Q: What does PBE give for hafnium silicate (space group P6<sub>3</sub>mc) (constrained to the GeSiO<sub>4</sub> lattice)?
A: The calculated smallest valence-to-conduction band gap at the same k-point is 5.010 eV.

Q: What does PBEsol give for intermetallic Ni<sub>3</sub>Al<sub>2</sub> (space group P4/mmm) ((001) in-plane biaxial strain of +0.75%)?
A: The DOS within ~0.2 eV of E<sub>F</sub> is 0.682 states/eV per atom, the degree of spin polarisation around E<sub>F</sub> is -9.11 %, the energy difference ΔE with respect to the unstrained lattice is 0.805 meV atom⁻¹ and the average in-plane stress (tensile positive) is 1.406 GPa.

Task: estimate the MACE-MPA-0 (machine-learned potential) result for MnPt3O8 (space group C2/m) (-0.75% biaxial strain in the (001) plane).
Answer: average volume per atom 11.1 Å^3/atom

Task: estimate the r2SCAN result for CoAl3 (space group P4/mmm) (remark: doubtful).
Answer: average v<sub>F</sub> 6.142 10⁵ m/s

Q: What does PBEsol give for LaAuCdCu (space group F-43m) (at 2 GPa)?
A: The average volume per atom is 20.6 Å^3/atom.

Q: What does r2SCAN give for FeAlO3 (space group R32)?
A: The magnetic moment per atom is 0.00 μB/atom.
When FeAlO3 (orthorhombic, Pna21) is measured, the saturation moment per atom is 0.08 μB (powder, approximate, spontaneous magnetization per Fe).

Task: estimate the MACE-MPA-0 (machine-learned potential) result for a sheet of ZrSnS4 (+0.5% biaxial strain in its plane).
Answer: energy difference ΔE with respect to the unstrained lattice 0.540 meV atom⁻¹ and mean normal membrane stress (tension positive) 0.427 N/m

Task: estimate the PBEsol result for a 2D sheet of ZrSnS<sub>2</sub>Se<sub>2</sub> (uniaxial Δa/a<sub>0</sub> = +1%, with a the shortest lattice vector).
Answer: energy difference ΔE with respect to the unstrained lattice 0.784 meV atom⁻¹ and σ<sub>2D</sub> (uniaxial, tensile positive) 0.656 N/m